According to r2SCAN, a two-dimensional crystal of h-boron nitride (P6$_3$/mmc) (2 layers) has a theoretical energy band gap of 5.06 eV. Experimentally, BN (hexagonal, P63/mmc) has a band gap of 5.9 eV (monolayer, 298 K, approximate value).
According to MS-B86bl, ordered PtSe$_{1.5}$Te$_{0.5}$ (P2$_1$/m) has a theoretical energy band gap of 0.00 eV.